Task: estimate the DFT-PBE result for monoclinic Ni3 Pt1 Si4 [Pm].
Answer: shortest distance from Pt to its first shell of neighbours 2.387 Å and longest distance from Pt to its first shell of neighbours 2.798 Å

Q: What does DFT-PBEsol give for monoclinic Ni1 Pd1 Pt2 Si4 [Pm]?
A: The shortest distance from Pt to its first shell of neighbours is 2.348 Å and the longest distance from Pt to its first shell of neighbours is 2.862 Å.